First-principles data

1. monoclinic Sr₂Ge₃Se₈ in C2/m: DFT (LDA) D(E) averaged from about 0.4 eV below to about 0.4 eV above E_F 0.313 states/eV per atom
2. trigonal Mg₄BC in P3̄m1, P3̄m1 chemical order, 100% hetero-pairs: PBEsol+D3 D(E) averaged from about 0.4 eV below to about 0.4 eV above E_F 0.287 states/eV per atom
3. trigonal TiMo₃S₆Te₂ in P3m1, (0001) biaxial strain, ε = -0.8%: BEEF-vdW D(E) averaged from about 0.4 eV below to about 0.4 eV above E_F 0.303 states/eV per atom, strain-induced change in total energy 1.819 meV/atom, average in-plane normal stress (+ tensile, − compressive) -1.607 GPa
4. TiW2TaCo8 in P3m1: DFT-PBEsol D(E) averaged from about 0.4 eV below to about 0.4 eV above E_F 1.460 states/eV per atom, spin polarization near the Fermi level -3.20 %, maximum spin magnetic moment on a single atom 0.436 μ_B
5. trigonal Sr₂AgHgBi₂ in P3m1: r2SCAN+rVV10+SOC D(E) averaged from about 0.4 eV below to about 0.4 eV above E_F 0.232 states/eV per atom
6. RuBi2O6 in C2/m, +1.6% biaxial strain in the (100) plane, other dimensions held: DFT (r2SCAN) D(E) averaged from about 0.4 eV below to about 0.4 eV above E_F 0.317 states/eV per atom, strain-induced change in total energy 6.321 meV/atom, average in-plane normal stress (+ tensile, − compressive) 4.996 GPa
7. monoclinic Mo₄CoNi₃Si₄ in Pm: DFT (r2SCAN) D(E) averaged from about 0.4 eV below to about 0.4 eV above E_F 0.719 states/eV per atom
8. MnAu8Cu2 in C2/m: hybrid DFT (HSE06) D(E) averaged from about 0.4 eV below to about 0.4 eV above E_F 0.239 states/eV per atom, spin polarization near the Fermi level -2.30 %, maximum spin magnetic moment on a single atom 4.493 μ_B
9. tetragonal Mn₅Fe₂Ni₇ in P4/mmm: hybrid DFT (HSE06) D(E) averaged from about 0.4 eV below to about 0.4 eV above E_F 0.211 states/eV per atom, spin polarization near the Fermi level 13.39 %, maximum spin magnetic moment on a single atom 4.110 μ_B
10. tetragonal FeRuAu₂O₈ in I4̄: DFT (LDA) D(E) averaged from about 0.4 eV below to about 0.4 eV above E_F 0.416 states/eV per atom, spin polarization near the Fermi level 20.08 %, maximum spin magnetic moment on a single atom 0.672 μ_B
11. rhombohedral Fe₇Cr₆ in R3̄m, (0001) biaxial strain, ε = -1%: DFT-PBEsol D(E) averaged from about 0.4 eV below to about 0.4 eV above E_F 1.338 states/eV per atom, spin polarization near the Fermi level 0.44 %, maximum spin magnetic moment on a single atom 0.726 μ_B, strain-induced change in total energy 3.791 meV/atom, average in-plane normal stress (+ tensile, − compressive) -5.877 GPa
12. Ni2Cu4SnSb7 in Pm: AM05 D(E) averaged from about 0.4 eV below to about 0.4 eV above E_F 0.427 states/eV per atom
13. Co6LiZnGa4 in I4/mmm, +0.5% biaxial strain in the (100) plane: DFT-PBEsol D(E) averaged from about 0.4 eV below to about 0.4 eV above E_F 0.907 states/eV per atom, strain-induced change in total energy 0.635 meV/atom, average in-plane normal stress (+ tensile, − compressive) 1.725 GPa
14. SrAg2CuF8 in I-4: MS1 D(E) averaged from about 0.4 eV below to about 0.4 eV above E_F 0.286 states/eV per atom, spin polarization near the Fermi level 37.17 %, maximum spin magnetic moment on a single atom 0.720 μ_B
15. NbW3Se5Te3 in P3m1, +1.5% uniaxial strain along [0001]: DFT (LDA) D(E) averaged from about 0.4 eV below to about 0.4 eV above E_F 0.273 states/eV per atom
16. hexagonal WTa₃Te₈ in P6̄m2, at p = 2 GPa: rev-vdW-DF2 D(E) averaged from about 0.4 eV below to about 0.4 eV above E_F 0.604 states/eV per atom